compound, symmetry, system, functional, remark, E_a of the net-transport (non-tracer) diffusivity of Rh along a at 300 °C [eV], "log10 D_Rh (cm²/s) at 100 °C, ∥ a, net transport, not tracer", "log10 D_Rh (cm²/s) at 300 °C, ∥ a, net transport, not tracer", "log10 D_Rh (cm²/s) at 400 °C, ∥ a, net transport, not tracer", D_0 of Rh along the a axis for net transport (not tracer diffusion) [cm²/s], activation volume ΔV* of the net-transport diffusion coefficient of Rh along a (not the tracer coefficient) [atomic volumes]
RhSi, Pnma, 0.2 at.% excess Rh, r²SCAN + transition-state theory with r²SCAN vibrations, this method missed its lab check on diffusion in compounds; a lower path may exist, 1.51, -26.6, -19.5, -17.5, 6e-07, 0.63